According to r2SCAN with semicore states, an O atom (bonded to 1 Ga and 2 Zn at 1.82 to 1.97 Å) in amorphous InGaZnO4 generated with a cooling rate of 270 K/ps (sample 2, generated by quenching, no defect introduced) (remark: such values missed their lab check; a learned potential made the glass) has a quadrupole coupling C_Q of ¹⁷O of 4.44 MHz.
According to ωB97M-V/SMD//B3LYP-D4, the reaction of aqueous HF plus H3O⁺ that breaks the Nb–N bond in a NbO(OH)2-NHNbO(OH)2 cluster representing the oxidized surface of niobium nitride (explicit solvation by 3 extra waters, 1 molar etchant in preassociated form, bond from metal to entering group formed first) (remark: this method missed its lab check; includes the metal's uptake of water; the metal may hold too few waters; forms with a further bridge, which can be much lower, were left out) has an electronic energy of the reactant complex relative to the separated reactants of -157.0 kJ/mol, an electronic energy of the first transition state relative to the separated reactants (Nb-F forms and H transfer) of -147.6 kJ/mol, an electronic energy of the intermediate relative to the separated reactants (with the bond whole and a new group other than water on the metal) of -219.6 kJ/mol, an electronic energy of the second transition state relative to the separated reactants (Nb-N breaks) of -159.5 kJ/mol and an electronic energy of the product complex relative to the separated reactants of -268.2 kJ/mol.
According to hybrid DFT (HSE06), V_O–S complex near the a-Al2O3/a-InGaZn4O7 interface (0.2 Å into the a-Al2O3 from interface 1) (remark: one site in one model; not checked against measurements) has a binding energy (positive if bound) relative to a free S atom (charge 0 before and after) of 4.56 eV.
At the r2SCAN-D4//ωB97X-D3(BJ) level, gaseous SnI3 (name: tin triiodide) (remark: not checked against measurements; probably a little low, as the bonds to iodine come out too short) shows a vertical electron affinity of 3.02 eV and an anion vertical detachment energy of 3.86 eV.
At the DFT (r2SCAN) level, GaN in the NaCl (B1) structure containing 8.33% magnesium and 8.33% zirconium on the metal sites (σ = 0, single SQS configuration, Ga40Mg4Zr4N48) (remark: not checked against measurements) shows a lattice constant a of 4.272 Å.
According to r2SCAN with HSE06 band edges, a H interstitial in tetragonal zirconium(IV) silicate (ZrSiO4) in I41/amd (best-case growth conditions for incorporation, μ_H = -0.71 eV with the elemental standard state as zero) (remark: a lower state may be missing; not checked against measurements) has a formation energy with Fermi level at valence band top (charge +1) of -1.91 eV, a formation energy with Fermi level at valence band top (charge -1) of 7.35 eV and a formation energy with Fermi level in mid gap of 1.31 eV.
According to r2SCAN + a Boltzmann size-effect model, B32 lithium aluminide ((001)-oriented single crystal, current in the (001) plane at 90° to [110], completely diffuse boundary scattering at the surfaces) (remark: not checked against measurements; its bulk resistivity comes from a calculation that missed its lab check) has a thin-film resistivity at 295 K (5 nm thick) of 80.1 μΩ cm, a thin-film resistivity at 295 K (10 nm thick) of 61.4 μΩ cm and a thin-film resistivity at 295 K (20 nm thick) of 50.4 μΩ cm.
At the r2SCAN+rVV10 level, Mg/Nb co-substituted Pca2₁ ZrO2 (Mg on 3.12% of cation sites, Nb on 6.25% of cation sites) (no applied stress, random alloy modelled by one Zr29Nb2MgO64 SQS, single-domain, axis convention: 1 the longest axis, 3 parallel to P on the fluorite-referenced branch) (remark: not checked against measurements) shows a piezoelectric constant e33 of -1.71 C/m², a piezoelectric constant e31 of -1.97 C/m², a piezoelectric constant e32 of -1.99 C/m², a piezoelectric constant e15 of -0.29 C/m² and a piezoelectric constant e24 of 0.76 C/m².
At the HSE06 + Boltzmann transport with a constant relaxation time level, CaAuBi in P63mc (r2SCAN structure) (remark: the same calculation in r2SCAN missed its lab check on Hall coefficients for a constant mean free path; without dispersion, so weakly bound layers or chains may lie too far apart; its Fermi surface is small, so slight doping could change this greatly; the mean Hall coefficient's sign depends on the scattering that is assumed; so anisotropic that a polycrystal's value can lie far from the mean) shows an ordinary weak-field Hall coefficient at 295 K (negative if electron-like) (field along a) of 45.2 ×10⁻¹⁰ m³/C, an ordinary weak-field Hall coefficient at 295 K (negative if electron-like) (field along c) of -215 ×10⁻¹⁰ m³/C and an ordinary weak-field Hall coefficient at 295 K (negative if electron-like) (averaged over directions) of -41.4 ×10⁻¹⁰ m³/C.
According to HSE06-D3(BJ)//r2SCAN+rVV10 with a CCSD(T) cluster correction, the etch step (*O)3Si(CH3) + HF(g) → (*O)3SiF + CH4(g) (HF replacing CH3) on α-cristobalite SiO2(101) with 4.9 single silanols per nm² (1.63 nm² cell) (remark: r2SCAN+rVV10 missed its lab check on barriers) has an activation barrier (from the adsorbed state) of 2.42 eV, a transition-state energy (relative to the separated reactants) of 1.84 eV and a reverse barrier (from the adsorbed products) of 3.33 eV.
At the rev-vdW-DF2//r2SCAN+rVV10 level, a neutral S atom on P's site in H-covered InP(001)-2×2 (one H on each dimer, 1.39 nm² cell) (remark: r2SCAN+rVV10 missed its lab check; includes a rearrangement of the surface) shows a segregation energy from the ninth atomic layer to the top atomic layer (a covered site) (negative if favourable) of 0.21 eV and a segregation energy from the ninth atomic layer to the top atomic layer (a threefold site next to one anion) (negative if favourable) of -0.06 eV.
According to r2SCAN+rVV10, wurtzite AlN with Sc on 33.3% of the cation sites, with the dopants filling whole columns along c (stress-free, Al32Sc16N48 cell, uniform polarization reversal through the layered hexagonal structure) (remark: this method missed its lab check; real films switch at far lower fields) has an intrinsic coercive field from the path's steepest slope (forward) of 16.4 MV/cm and an intrinsic coercive field from the path's steepest slope (backward) of 16.4 MV/cm.
According to r2SCAN+rVV10, the reaction Si2H6(g) → SiH3* + SiH3* (dissociative adsorption) at the two atoms of one dimer (bare Ge and bare Ge) on pseudomorphic Si0.5Ge0.5(001)-2×1 on the Si lattice (−2.0% strain), with co-adsorbed H on sites surrounding the reaction site (periodic surface cell, 2.36 nm²) (remark: one random arrangement of the alloy) has a length of the new Si-Ge bond in the product (shorter of two) of 2.37 Å and a length of the new Si-Ge bond in the product (longer of two) of 2.37 Å.
According to scalar-relativistic r2SCAN, the Fe + Re system (two neutral atoms in free space) (lowest-lying state found, taken as positive with the positive pole at Re) has a dipole moment (1.3 Å apart) of 0.20 D, a dipole moment (1.4 Å apart) of 0.38 D, a dipole moment (1.5 Å apart) of 0.52 D, a dipole moment (1.6 Å apart) of 0.56 D, a dipole moment (1.8 Å apart) of 0.21 D and a dipole moment (2 Å apart) of -0.18 D.
According to DFT (r2SCAN), hexagonal tungsten monocarbide (WC) in P-6m2 (remark: not checked against measurements) has a bulk ballistic conductance per area at 300 K (along [10-10]) of 0.264 ×10¹⁵ S/m².
According to ωB97M-V//ωB97X-D3(BJ), the gas-phase dissociation HfCp(OMe)2 → HfCp(OMe) + OCH3 (remark: not checked against measurements; spin-contaminated) has a bond dissociation energy at 0 K of 4.90 eV.
At the PBE0-D3(BJ)//ωB97X-D3(BJ) level, the gas-phase ion-pair formation e⁻ + Mo(NtBu)F → Mo(NtBu)⁺ + F⁻ + e⁻ (remark: not checked against measurements) shows a thermochemical threshold energy at 0 K of 8.81 eV.
According to PBEsol ΔSCF on r2SCAN+rVV10 geometries, a surface Hf atom (bonded to 6 O, and to S of the adsorbate; 3.3 Å below the adsorbate-free surface's top heavy atom) beside intact adsorbed H2S on HfO2 (amorphous, 6.7 surface OH per nm²) (adsorbed at an areal density of 0.84/nm²) (remark: its lab check passed, but had no case like this; one small patch, and a learned potential made the glass; its calibration, in a metal, may not carry over; less sure for a transition metal in a compound) has a core-level Hf 4f7/2 binding energy (from the vacuum level of the adsorbate-free surface, calibrated to one measured line) of 20.41 eV.
At the DFT-PBEsol level, O impurity at the (21-31) twin boundary of hcp Ru (1 solute atom per 0.93 nm²) (remark: the same calculation in r2SCAN missed its lab check) shows a segregation energy from an interstitial site in bulk Ru (negative if bound) (most stable site) of -2.21 eV.
At the rev-vdW-DF2 level, the reaction Al(CH3)2(Cp)* → Al(CH3)(Cp)* + CH3* on Al-terminated RuAl(100) (remark: this method missed its lab check) shows an activation barrier from the adsorbed reactant of 0.76 eV and an energy of the transition state relative to the gas-phase reactant of -0.86 eV.
At the HSE06-D3(BJ)//r2SCAN+rVV10 level, the reaction Zn* + 2 F* + Hhfac(g) → ZnF(hfac)(g) + HF(g) at the added Zn atom (originally bonded to 5 F) on ZnF2(110) with a single ZnF2 unit added (1.65 nm^2 surface supercell) (remark: r2SCAN+rVV10 missed its lab check on which materials etch) shows an overall reaction energy per atom removed of 1.63 eV.
According to ωB97M-V//ωB97X-D3(BJ), the gas-phase dissociation BH(NEt2)⁺ → BH⁺ + NEt2 (remark: not checked against measurements) has a dissociation energy at 0 K of 8.34 eV.
According to PBE0-D3(BJ)//ωB97X-D3(BJ), the gas-phase dissociative electron attachment e⁻ + RhBr2 → RhBr + Br⁻ (remark: not checked against measurements) has a thermochemical threshold energy at 0 K of -0.59 eV.
According to r2SCAN+rVV10 + harmonic transition-state theory on rescaled r2SCAN geometries and vibrations, diffusion of interstitial N in hexagonal titanium (Ti) in P63/mmc (fastest direction: [001], at 1 bar NH3 and 1 bar H2, dilute limit, compound formation neglected) (remark: the same calculation in r2SCAN missed its lab check on diffusivities; beyond the dilute limit, so only a formal value) has a log10 of the permeability in atoms/(m s) (100 °C) of 40.2, a log10 of the permeability in atoms/(m s) (400 °C) of 33.0 and a log10 of the permeability in atoms/(m s) (800 °C) of 29.9.